According to WC, AlCoIrZr [F$\bar{4}$3m] (biaxial ε$_{∥}$ = +1.2%, (001) plane) has a magnetization M of 0.2 μB per atom.